crystal  space group  method  E_f [eV atom⁻¹]  lab value
hexagonal zirconium nitride  P6_3/mmc, No. 194  PET-MAD-S 1.6 (machine-learned potential)  -1.63  ZrN (Fm-3m): formation enthalpy -368.4 kJ/mol (298 K)